formula & space group & system & functional & remark & result \\
\hline
Ba2GeBi2 & C2/m & - & DFT (PBEsol) & - & softest optical mode frequency at q = 0 (negative if unstable) 31.76 cm⁻¹ \\
monoclinic ordered In$_{0.375}$Al$_{0.625}$P$_{0.125}$As$_{0.875}$ & No. 8 & neutral aluminum antisite on the arsenic site (Al$_{\mathrm{As}}$) (site 7 of 7), 48-atom cell, from the pure elements & MACE-MPA-0 (machine-learned potential) & - & defect formation energy 2.44 eV \\
trigonal AgCu$_2$(11$\bar{2}$0) surface & No. 164 & 6.7 Å film & SG4 & doubtful: the k-mesh, or the interpolation on it, may be too coarse & near-Fermi-level density of states (DOS, window half-width ≈ 0.2 eV) 0.270 states/eV per atom \\
trigonal TaNb$_4$VC$_3$ & No. 156 & carbon-site silicon (Si$_{\mathrm{C}}$) (next to 3 Nb and 3 V), 1 in 12 & BEEF-vdW & - & near-Fermi-level density of states (DOS, window half-width ≈ 0.4 eV) 0.559 states/eV per atom \\
triclinic Fe$_3$Al$_2$Si$_3$ & No. 2 & aluminum-site tungsten (W$_{\mathrm{Al}}$) (15-fold site), 1 in 8 & r2SCAN meta-GGA & - & total spin moment per cell 3 Bohr magnetons; largest local magnetic moment (spin contribution) 1.241 Bohr magnetons \\
orthorhombic Rb$_2$CuVS$_4$ & No. 70 & vanadium-site tin (Sn$_{\mathrm{V}}$), 1 in 4 & r2SCAN+rVV10 & - & total spin moment per cell 0.998 Bohr magnetons; largest local magnetic moment (spin contribution) 0.182 Bohr magnetons \\
NiCu & R-3m & (10-11) surface, 8.5 Å film & r2SCAN meta-GGA & - & specific surface energy 2.02 J/m² \\
rhombohedral Pb$_3$SnS$_4$(10$\bar{1}$0) surface & No. 166 & 4.8 Å film & DFT-LDA & - & E$_{vac}$ − E$_{CBM}$ 4.44 eV \\
wurtzite GaP & No. 186 & gallium-site cobalt (Co$_{\mathrm{Ga}}$), 1 in 18 & DFT (PBEsol) & doubtful: it includes the strain energy of another functional's geometry & energy of substitution 1.74 eV \\
tetragonal In$_2$GaAl$_3$Sb$_6$ & No. 115 & neutral aluminum interstitial (Al$_{\mathrm{i}}$), 24-atom cell, from the pure elements & WC & doubtful: it includes the strain energy of another functional's geometry & defect formation energy 1.98 eV \\
Y2IrSi2 & P4/mbm & (100) surface, 12.9 Å film & r2SCAN meta-GGA & - & near-Fermi-level density of states (DOS, window half-width ≈ 0.2 eV) 0.584 states/eV per atom \\
trigonal CrSeBr & No. 156 & 2D form, 1 layer & rVV10 & doubtful & ionization potential (IP) 5.61 eV \\
Co3ZnC & R-3m & Mg substituting for Zn, 1 in 7 & BEEF-vdW & doubtful: it includes the strain energy of another functional's geometry & energy of substitution -0.21 eV \\
Pt$_2$Pd$_3$Zn$_2$ & - & (100) slab, about 13 Å thick (on the ordered crystal's own axes), with Au for the outermost Pd & r2SCAN meta-GGA & - & work function φ 4.96 eV \\
Fr2Ni3S4 & Fmmm & neutral Ni vacancy (site 1 of 2), 36-atom cell & HSE06 hybrid DFT & - & computed largest gap near E$_F$ 1.126 eV; computed highest occupied to lowest unoccupied eigenvalue gap 0.153 eV; total spin moment per cell 2 Bohr magnetons; largest local magnetic moment (spin contribution) 0.231 Bohr magnetons \\
monoclinic VIr$_4$Ga$_3$ & No. 12 & - & r2SCAN meta-GGA & - & lattice constant a 5.692 Å; lattice constant b 5.692 Å; lattice parameter c 7.425 Å \\
WSTe & - & tungsten-site niobium (Nb$_{\mathrm{W}}$) (6-fold site) in a sheet, 1 in 12 & r2SCAN meta-GGA & - & energy of substitution -1.16 eV \\
tetragonal TaVGe & No. 129 & neutral germanium vacancy (Vac$_{\mathrm{Ge}}$), 24-atom cell & r2SCAN meta-GGA & - & near-Fermi-level density of states (DOS, window half-width ≈ 0.4 eV) 0.558 states/eV per atom \\
monoclinic ordered Mg$_{0.2}$Cd$_{0.4}$Zn$_{0.4}$S(010) surface & No. 8 & 7.9 Å film & r2SCAN+D4 & - & ionization potential (IP) 6.38 eV \\
tetragonal Sc$_3$Pt$_2$Au & No. 123 & neutral scandium antisite on the platinum site (Sc$_{\mathrm{Pt}}$), 24-atom cell & HISS & doubtful: the average over energy may be far from the value at the Fermi level itself, and can even change the other way & near-Fermi-level density of states (DOS, window half-width ≈ 0.4 eV) 0.418 states/eV per atom \\
orthorhombic MgAl$_2$O$_4$ & No. 63 & oxygen-site carbon (C$_{\mathrm{O}}$) (next to 3 Al), 6.25% C & r2SCAN meta-GGA & - & total spin moment per cell 2 Bohr magnetons \\
tetragonal Ag$_2$InBSe$_4$ & No. 82 & - & r2SCAN meta-GGA & - & average electron effective mass 0.11 m0 \\
orthorhombic In$_4$NP$_3$ & No. 38 & - & HSE06 hybrid DFT & - & computed highest occupied to lowest unoccupied eigenvalue gap 0.053 eV \\
rhombohedral IrCo$_2$NiGa$_4$(10$\bar{1}$0) surface & No. 166 & 5.9 Å film & r2SCAN+rVV10 & - & near-Fermi-level density of states (DOS, window half-width ≈ 0.2 eV) 0.443 states/eV per atom; spin polarisation near the Fermi level 1.99 %; largest local magnetic moment (spin contribution) 1.829 Bohr magnetons \\